* Cs5GeP3 (space group Pnma): r2SCAN+rVV10 energy spacing of the two uppermost valence bands 0.00 eV
* TlAgTeCl6 (space group P312): r2SCAN+rVV10 energy spacing of the two uppermost valence bands 0.15 eV
* strontium selenite (space group No. 11): DFT-r2SCAN energy spacing of the two uppermost valence bands 0.00 eV
* In4AsP3 (space group P-43m): r2SCAN+rVV10 energy spacing of the two uppermost valence bands 0.00 eV